| Crystal | Theory | d-band center position of Nb in the first atomic layer, with EF as zero [eV] |
|---|---|---|
| Nb(100) | r2SCAN+rVV10 | 0.66 |